Calculated properties

r2SCAN+rVV10 predicts that HgCu2SiTe3Se [Cm] has a C44 of 32.9 GPa, a C55 of 33.2 GPa, a C66 of 15.9 GPa, a C15 of -0.6 GPa, a C25 of -0.6 GPa and a C35 of -1.5 GPa.

DFT (r2SCAN) gives PtNb6Ti [Amm2] a C11 of 270 GPa, a C12 of 154 GPa, a C13 of 138 GPa, a C22 of 247 GPa, a C23 of 134 GPa and a C33 of 277 GPa.

DFT (r2SCAN) gives GaFe6Ge [P4/mmm] a magnitude of CQ(Ge) of 0.549 MHz and a highest NQR transition frequency for Ge of 0.091 MHz.

r2SCAN+rVV10 gives LiRbBr2 [Cmcm] a G of 7.9 GPa, a modulus of elasticity of 20.7 GPa, a transverse contraction ratio of 0.31, a density of 3.42 g/cm3, a bulk modulus (K) of 18.3 GPa and an elastic anisotropy index Aᵁ of 2.3.

DFT (r2SCAN) predicts that Ti2ZrHfN4 [P2/m] has a plasma energy ħω_p of 6.80 eV, an rms Fermi velocity ⟨v_F²⟩^(1/2) of 6.97 ×10⁵ m/s, a bulk resistivity × electron mean free path of 7.71 ×10⁻¹⁶ Ω m², a smallest principal plasma frequency of 6.55 eV, a ħω_p (max) of 7.01 eV and a figure of merit ρλ along the optimal transport axis of 7.41 ×10⁻¹⁶ Ω m².

DFT (r2SCAN) predicts that Ti2NpRb3O8 [P-3m1] has an electron mass m* in the basal (ab) plane of 2.2 mₑ.

r2SCAN+U predicts that VGaMgO4 [P4_1] has an electron effective mass along c of 15 mₑ.

r2SCAN+U gives MnO2H [Pnma] an energy separation to the next valence band of the same spin of 0.00 eV.

r2SCAN+rVV10 gives Ca2HgUS6 [R3] a Vzz(U) of -4.59 ×10²¹ V/m² and an asymmetry parameter of the electric field gradient at U of 0.00.

r2SCAN+rVV10 gives C32H28N10O4S2 [P-1] an E_form of -0.07 eV per atom.

DFT (r2SCAN) gives PdAg3F8 [R-3m] an interband part of Im ε(ω) at a photon energy of 0.5 eV of 1.7, an interband part of Im ε(ω) at a photon energy of 0.75 eV of 0.44, an interband part of Im ε(ω) at a photon energy of 1 eV of 2.2, an interband part of Im ε(ω) at a photon energy of 1.25 eV of 5.6, an interband part of Im ε(ω) at a photon energy of 1.5 eV of 5.5 and an interband part of Im ε(ω) at a photon energy of 2 eV of 3.0.

DFT (r2SCAN) gives ZrCr2Se4 [C2/m] an average Cr Bader charge of 1.17 e, an average Zr Bader charge of 1.80 e and an average Se Bader charge of -1.03 e.

DFT (r2SCAN) gives OsInBa2O6 [Fm-3m] an average Bader volume of Ba of 21.6 Å³, an average Bader volume of In of 10.8 Å³, an average Bader volume of Os of 10.5 Å³ and an average Bader volume of O of 12.5 Å³.

r2SCAN+rVV10 predicts that ScCaSb [I4/mmm] has an interband part of Im ε(ω) at a photon energy of 0.5 eV of 9.3, an interband part of Im ε(ω) at a photon energy of 0.75 eV of 8.0, an interband part of Im ε(ω) at a photon energy of 1 eV of 8.4, an interband part of Im ε(ω) at a photon energy of 1.25 eV of 8.7, an interband part of Im ε(ω) at a photon energy of 1.5 eV of 7.5 and an interband part of Im ε(ω) at a photon energy of 2 eV of 4.0.

r2SCAN+U gives VMgY2O6 [R-3] a density of states effective mass for electrons of 7.8 mₑ, an effective density of states for electrons at T = 300 K of 5.5e+20 cm⁻³, a separation between the lowest conduction band and the next one of the same spin of 0.00 eV, a separation between the spin-up and spin-down conduction band minima of 0.72 eV, an effective hole mass of 8.8 mₑ and a density-of-states mass md* for holes of 12 mₑ.

DFT (r2SCAN) gives Cu2ZnSiSeS3 [Cm] a C44 of 50.7 GPa, a C55 of 48.6 GPa, a C66 of 23.1 GPa, a C15 of -0.8 GPa, a C25 of -0.6 GPa and a C35 of -0.3 GPa.